First-principles data

Compound & Space group & System & Theory & Remark & Mean outward shift of the defect site's first shell of neighbours [Å] & Largest shift of a host atom [Å] \\
\hline
Mg$_{3}$Pt$_{12}$Ge (magnesium platinum germanide) & P4/mmm, tetragonal & V$_{\mathrm{Pt}}^{0}$ (site 3 of 5), 32-atom simulation cell & GGA-PBEsol & - & -0.017 & 0.327 \\
CaPt$_{3}$P (calcium platinum phosphide) & Pm, monoclinic & Pt$_{\mathrm{Ca}}^{0}$, 30-atom simulation cell & r²SCAN & - & -0.057 & 0.373 \\
BeCd$_{3}$Zn$_{2}$Te$_{6}$ (beryllium cadmium zinc telluride) & P1, triclinic & Cd$_{\mathrm{Te}}^{0}$ (site 4 of 6), 24-atom simulation cell & GGA-PBEsol & - & -0.034 & 0.354 \\
CaNiPt$_{3}$O$_{8}$ (calcium nickel platinum oxide) & R$\bar{3}$m, rhombohedral & V$_{\mathrm{O}}^{0}$ (next to 1 Ni and 2 Pt), 26-atom simulation cell & HSE & - & -0.030 & 0.187 \\
Mg2Pt5Cu & I4/mmm & neutral Mg vacancy, 32-atom cell & r²SCAN & - & -0.043 & 0.073 \\
In5N2As2Sb & Cm & neutral N vacancy (site 1 of 2), 30-atom cell & GGA-PBEsol & - & -0.109 & 0.668 \\
Mg4Zn4S5Te3 & P3m1 & neutral Zn-on-Te antisite (site 2 of 3), 64-atom cell & HSE & - & -0.042 & 0.206 \\
Ba3Pt7Sn2 & C2/m & neutral Ba vacancy (20-fold site), 36-atom cell & r²SCAN & - & -0.033 & 0.395 \\
Hf$_{3}$Cu$_{4}$Si$_{2}$ (hafnium copper silicide) & P$\bar{6}$2m, hexagonal & V$_{\mathrm{Cu}}^{0}$ (9-fold site), 27-atom simulation cell & r²SCAN & - & -0.078 & 0.248 \\
Ta$_{8}$Ir intermetallic & I4/mmm, tetragonal & V$_{\mathrm{Ta}}^{0}$ (8-fold site), 27-atom simulation cell & r²SCAN & - & -0.093 & 0.166 \\
In$_{2}$NOY$_{6}$ & Fm$\bar{3}$m, cubic & V$_{\mathrm{In}}^{0}$, 40-atom simulation cell & r²SCAN & - & 0.011 & 0.024 \\
Sr$_{3}$Fe$_{2}$SnO$_{9}$ (strontium iron tin oxide) & P$\bar{3}$, trigonal & V$_{\mathrm{Fe}}^{0}$, 45-atom simulation cell & r²SCAN & - & 0.201 & 0.268 \\
C$_{2}$N$_{3}$Zr$_{5}$ & I4/mmm, tetragonal & V$_{\mathrm{N}}^{0}$ (site 1 of 2), 50-atom simulation cell & r²SCAN & - & 0.070 & 0.088 \\
TiRhCu$_{4}$ intermetallic & F$\bar{4}$3m, cubic & V$_{\mathrm{Rh}}^{0}$, 24-atom simulation cell & r²SCAN & - & 0.021 & 0.113 \\
Al$_{3}$As$_{3}$In$_{2}$P$_{2}$ & Cm, monoclinic & V$_{\mathrm{Al}}^{0}$ (next to 2 As and 2 P), 30-atom simulation cell & r²SCAN & - & -0.088 & 0.232 \\
Mg$_{4}$Au$_{2}$Sn intermetallic & R$\bar{3}$m, rhombohedral & Mg$_{\mathrm{Au}}^{0}$, 28-atom simulation cell & r²SCAN & - & 0.156 & 0.326 \\
NiZnGa intermetallic & Pmmm, orthorhombic & V$_{\mathrm{Ni}}^{0}$, 36-atom simulation cell & r²SCAN & - & -0.042 & 0.070 \\
BaMgAg intermetallic & P4/nmm, tetragonal & V$_{\mathrm{Mg}}^{0}$, 24-atom simulation cell & r²SCAN & - & 0.096 & 0.106 \\
ClCu$_{4}$I$_{3}$ & P$\bar{4}$3m, cubic & V$_{\mathrm{Cl}}^{0}$, 32-atom simulation cell & r²SCAN & - & -0.881 & 0.881 \\
K3Au3As2 & R-3m & neutral As vacancy, 32-atom cell & r²SCAN & - & 0.094 & 0.400 \\
HgZn5Se3Te3 & Cm & neutral Se vacancy (next to 2 Hg and 2 Zn), 36-atom cell & r²SCAN & - & -0.150 & 0.855 \\
Hf$_{2}$Mn$_{3}$Fe intermetallic & R$\bar{3}$m, rhombohedral & Mn$_{\mathrm{Hf}}^{0}$, 24-atom simulation cell & r²SCAN & - & -0.035 & 0.080 \\
MgMnRh2 & P4/mmm & neutral Mn vacancy, 32-atom cell & GGA-PBEsol & - & 0.002 & 0.034 \\
lanthanum platinum bismuthide & P6$_{3}$mc, hexagonal & V$_{\mathrm{La}}^{0}$, 54-atom simulation cell & r²SCAN & - & -0.075 & 0.399 \\
Ca$_{2}$Ir$_{3}$PdGe$_{4}$ (calcium iridium palladium germanide) & P$\bar{4}$m2, tetragonal & V$_{\mathrm{Ir}}^{0}$ (4-fold site), 30-atom simulation cell & r²SCAN & - & -0.012 & 0.071 \\
Mg$_{3}$Cu$_{8}$Zn intermetallic & Cm, monoclinic & Zn$_{\mathrm{Cu}}^{0}$ (site 2 of 6), 36-atom simulation cell & r²SCAN & - & 0.007 & 0.029 \\
CrFe$_{2}$GaC (chromium iron gallium carbide) & P4/mmm, tetragonal & Ga$_{\mathrm{Fe}}^{0}$, 30-atom simulation cell & r²SCAN & - & 0.054 & 0.117 \\
Fe$_{6}$CoPtNi$_{4}$ intermetallic & Cm, monoclinic & V$_{\mathrm{Fe}}^{0}$ (site 3 of 6), 36-atom simulation cell & r²SCAN & - & -0.049 & 0.099 \\
Cu4Zn8Sn & C2/m & neutral Zn vacancy (14-fold site), 26-atom cell & r²SCAN & - & -0.040 & 0.602 \\
TiMnO$_{4}$ (titanium manganese oxide) & P2/c, monoclinic & Mn$_{\mathrm{Ti}}^{0}$, 24-atom simulation cell & r²SCAN & not the ground state & -0.037 & 0.048 \\
Tl$_{2}$Sn$_{2}$S$_{3}$ (thallium tin sulfide) & C2/c, monoclinic & Sn$_{\mathrm{Tl}}^{0}$, 28-atom simulation cell & r²SCAN & - & -0.104 & 0.305 \\
TiNb$_{4}$TaC$_{6}$ (titanium niobium tantalum carbide) & P1, triclinic & V$_{\mathrm{C}}^{0}$ (next to 5 Nb and 1 Ta), 36-atom simulation cell & r²SCAN & - & 0.102 & 0.115 \\